[HSE06 hybrid DFT] triclinic Ga6NP3As2 (space group P1): computed gap between filled and empty levels = 0.071 eV
[r²SCAN+rVV10] CoTcCl6 (space group P-31m): largest spin moment on one atom = 2.539 μB
[DFT-LDA] tetragonal Cs2TaBrI5 (space group I4mm), Te_Br, 1 in 4 (remark: doubtful: it includes the strain energy of another functional's geometry): substitution energy = 1.51 eV
[DFT (PBEsol)] Th2Zn17-type Y2Co17, v_Y^{×}, 38-atom cell, Co-rich: formation energy = 4.36 eV
[HSE06 hybrid DFT] tetragonal Pt4Pd4Bi (space group I4/mmm), (1 0 0) surface plane, 8.5 Å film: work function = 4.84 eV
[HSE06 hybrid DFT] PdAu4Al (space group Amm2), (010) surface, 8.0 Å film: computed band gap = 0.00 eV
[DFT (PBEsol)] orthorhombic zinc metasilicate (ZnSiO3) (space group Pnma), (1 0 0) surface plane, 9.8 Å film: electron affinity = 3.82 eV
[r²SCAN+D3(BJ)-ATM] rhombohedral Ti3AgS6 (space group R-3): volume = 19.1 Å³/atom
[DFT (PBEsol)] CdCu5As2S6Se2 (space group P1), close pair: density of states within about 0.4 eV of the Fermi level = 0.339 states/eV per atom
[r2SCAN meta-GGA] Ca2Bi2O7 (space group Imma), Ge substituting for Bi (site 2 of 2), 1 in 8: lattice constant a = 7.553 Å, lattice constant b = 10.54 Å, lattice constant c = 7.596 Å, mean distance from the doped site to its 6 nearest neighbours = 1.886 Å, change in volume per atom = -2.742 %
[HSE12] orthorhombic PtSnS (space group Pca21), (1 0 0) surface plane, 15.3 Å film (remark: doubtful: it includes the strain energy of another functional's geometry): surface energy = 1.15 J/m2
[DFT (PBEsol)] monoclinic Sn6AsTe3S2 (space group C2/m): lowest optical phonon at the zone centre (negative if imaginary) = 37.90 cm⁻¹
[HISS] monoclinic Sc4In2AlN7 (space group Cm), v_Sc^{×} (site 1 of 4), 42-atom cell: computed widest gap near the Fermi level = 1.733 eV, computed gap between filled and empty levels = 0.000 eV, largest spin moment on one atom = 0.659 μB
[DFT-LDA] tetragonal Ca2Zn3Ga4Al (space group P-4m2), Ca_i^{×}, 30-atom cell, from the pure elements (remark: doubtful: it includes the strain energy of another functional's geometry): formation energy = 1.56 eV
[r2SCAN meta-GGA] tetragonal BaAu3Si (space group I4mm), C_i^{×}, 25-atom cell: density of states within about 0.4 eV of the Fermi level = 0.382 states/eV per atom
[DFT (PBEsol)] Cu2CdSiS4 (space group Pmn21), As substituting for Si, 1 in 4 (remark: doubtful): net spin moment of the cell = 0.299 μB, largest spin moment on one atom = 0.040 μB